Calculated properties

Task: estimate the r2SCAN+rVV10 with PBEsol's Born charges and ε∞ result for rutile TiO2 with 1 Ti replaced by In and 1 interstitial hydrogen in a supercell of 16 formula units (lowest arrangement found, stress-free, space group P1, the ideal rutile cell's axes a ≤ b, single domain at 0 K and fixed strain) (remark: this method missed its lab check; the rutile cell can't hold a distortion that may lower it; the cell is polar, so this may be a frozen ferroelectric's response; undoped rutile TiO2 comes out much too soft).
Answer: mean static dielectric constant ε0 208, static k-value in the a direction 145, static dielectric constant along b 163 and static dielectric tensor component εcc 317

Task: estimate the DFT (LDA) result for Sc- and V-codoped o-HfO2 (Pca2₁), Sc at 3.12% and V at 3.12% of the cation sublattice (stress-free, one quasi-random Hf30ScVO64 cell).
Answer: tr(ε^S)/3 (static, relative) 25.1, clamped static relative permittivity along a (long axis) 23.1, static dielectric constant along b at fixed strain 26.9 and εc at fixed strain (static, polar axis) 25.5

Task: estimate the r2SCAN+rVV10 with PBEsol's Born charges and ε∞ result for an anatase TiO2 supercell of 16 formula units with 1 Y and 1 P substituting for Ti (lowest arrangement found, stress-free, space group Pm, the ideal anatase cell's axes a ≤ b, single domain at 0 K and fixed strain) (remark: this method missed its lab check; the cell is polar, so this may be a frozen ferroelectric's response).
Answer: mean static dielectric constant ε0 55.2, static k-value in the a direction 90.3, static dielectric constant along b 51.6 and static dielectric tensor component εcc 23.6

Task: estimate the DFT-r2SCAN result for monoclinic (P21/c) HfO2 with Y on 3.12% of the cation sites and V on 3.12% of the cation sites (stress-free, one quasi-random Hf30YVO64 cell).
Answer: tr(ε^S)/3 (static, relative) 19.3, ε_min^S (static, smallest principal value) 15.2, intermediate principal static κ at fixed strain 20.2 and maximum principal value of the clamped static dielectric tensor (constant strain) 22.4

Q: What does DFT-HSE06 give for Hf0.5Zr0.5O2 in the monoclinic P21/c phase, anion-doped with Se on 6.25% of anion sites (stress-free, one quasi-random Hf16Zr16O60Se4 cell)?
A: The tr(ε^S)/3 (static, relative) is 21.7, the ε_min^S (static, smallest principal value) is 17.9, the intermediate principal static κ at fixed strain is 23.4 and the maximum principal value of the clamped static dielectric tensor (constant strain) is 23.8.

Q: What does r2SCAN+rVV10 give for polar orthorhombic ZrO2 (space group Pca2_1) with 6.25% of the cations replaced by V and 3.12% of the anions replaced by N (stress-free, one quasi-random Zr30V2O62N2 cell)?
A: The tr(ε^S)/3 (static, relative) is 26.9, the clamped static relative permittivity along a (long axis) is 22.1, the static dielectric constant along b at fixed strain is 28.5 and the εc at fixed strain (static, polar axis) is 30.1.

Q: What does r2SCAN+rVV10 give for lanthanum and hydrogen co-doped monoclinic HfO2 (P21/c) with cation-site and anion-site dopant fractions of 6.25% and 3.12% respectively (stress-free, one quasi-random Hf30La2O62H2 cell)?
A: The tr(ε^S)/3 (static, relative) is 18.0, the ε_min^S (static, smallest principal value) is 15.0, the intermediate principal static κ at fixed strain is 18.8 and the maximum principal value of the clamped static dielectric tensor (constant strain) is 20.2.

Q: What does DFT-PBEsol give for Sr4Ti3O10 (Ruddlesden-Popper) ((001) film clamped to the lattice of LaNiO3, space group Cmce, the ideal Ruddlesden-Popper cell's axes a ≤ b, single domain at 0 K and fixed strain) (remark: the same calculation in r2SCAN+rVV10 missed its lab check; the Ruddlesden-Popper cell can't hold tilts that may lower it)?
A: The mean static dielectric constant ε0 is 76.5, the static εr perpendicular to the film surface is 57.9, the static k-value in the a direction is 85.8, the static dielectric constant along b is 85.8 and the static dielectric tensor component εcc is 57.9.

Task: estimate the DFT-HSE06 result for nitrogen- and chlorine-codoped monoclinic ZrO2, space group P21/c, with N on 1.56% and Cl on 1.56% of anion sites (stress-free, Zr32O62NCl cell).
Answer: tr(ε^S)/3 (static, relative) 19.8, ε_min^S (static, smallest principal value) 16.8, intermediate principal static κ at fixed strain 20.6 and maximum principal value of the clamped static dielectric tensor (constant strain) 22.0

Task: estimate the DFT-PBEsol result for rocksalt MgO with 1 B_Mg and 1 N_O per 16 f.u. (lowest arrangement found, stress-free, space group Cm, pseudocubic axes a ≤ b ≤ c, single domain at 0 K and fixed strain) (remark: the same calculation in r2SCAN+rVV10 missed its lab check; r2SCAN+rVV10 misses the rise in permittivity seen in real (Be,Mg)O films).
Answer: mean static dielectric constant ε0 10.5, static k-value in the a direction 10.2, static dielectric constant along b 10.7 and static dielectric tensor component εcc 10.7

Task: estimate the DFT (LDA) result for Ge- and Sn-codoped o-ZrO2 (Pca2₁), Ge at 3.12% and Sn at 3.12% of the cation sublattice (stress-free, one quasi-random Zr30GeSnO64 cell).
Answer: tr(ε^S)/3 (static, relative) 24.9, clamped static relative permittivity along a (long axis) 20.8, static dielectric constant along b at fixed strain 26.7 and εc at fixed strain (static, polar axis) 27.0

Q: What does DFT (LDA) give for tetragonal (P42/nmc) Hf0.5Zr0.5O2 with Ba on 3.12% of the cation sites and Ta on 6.25% of the cation sites (stress-free, one quasi-random Zr15Hf14Ta2BaO64 cell) (remark: the same calculation in r2SCAN+rVV10 missed its lab check; the tetragonal cell is distorted, and is tetragonal only on average)?
A: The tr(ε^S)/3 (static, relative) is 38.0, the ε_min^S (static, smallest principal value) is 25.8, the intermediate principal static κ at fixed strain is 35.6 and the maximum principal value of the clamped static dielectric tensor (constant strain) is 52.7.

Task: estimate the r2SCAN+rVV10 with PBEsol's Born charges and ε∞ result for 2 Al_Mg + 1 V_Mg in 16-formula-unit rock-salt MgO (lowest arrangement found, stress-free, space group I4/mmm, pseudocubic axes a ≤ b ≤ c, single domain at 0 K and fixed strain) (remark: this method missed its lab check; r2SCAN+rVV10 misses the rise in permittivity seen in real (Be,Mg)O films).
Answer: mean static dielectric constant ε0 14.3, static k-value in the a direction 23.6, static dielectric constant along b 9.59 and static dielectric tensor component εcc 9.59

Task: estimate the DFT-PBEsol result for m-phase Hf0.5Zr0.5O2 (P21/c) containing magnesium at 6.25% and tantalum at 12.5% of all cations (stress-free, one quasi-random Hf13Zr13Ta4Mg2O64 cell).
Answer: tr(ε^S)/3 (static, relative) 20.0, ε_min^S (static, smallest principal value) 16.5, intermediate principal static κ at fixed strain 20.7 and maximum principal value of the clamped static dielectric tensor (constant strain) 23.0

Task: estimate the DFT (LDA) result for tetragonal (P42/nmc) Hf0.75Zr0.25O2 doped with 6.25 at.% Ge (cation basis) (stress-free, one quasi-random Hf23Zr7Ge2O64 cell) (remark: the same calculation in r2SCAN+rVV10 missed its lab check; the cell is held, and may deform if free).
Answer: tr(ε^S)/3 (static, relative) 42.7, ε_min^S (static, smallest principal value) 20.1, intermediate principal static κ at fixed strain 52.2 and maximum principal value of the clamped static dielectric tensor (constant strain) 55.8

Task: estimate the r2SCAN+rVV10 with PBEsol's Born charges and ε∞ result for Mg-alloyed rock-salt SrO containing 4 Mg in place of Sr per 16 formula units (one quasi-random cell, stress-free, space group P1, pseudocubic axes a ≤ b ≤ c, single domain at 0 K and fixed strain) (remark: this method missed its lab check).
Answer: mean static dielectric constant ε0 19.4, static k-value in the a direction 23.5, static dielectric constant along b 16.6 and static dielectric tensor component εcc 18.1